Calculated properties

CCN* on Ru(0001) by rev-vdW-DF2 → shortest C-Ru distance (adsorbate C, surface Ru) 2.03 Å, r(C–C) within the adsorbate 1.40 Å, r(C–N) within the adsorbate 1.17 Å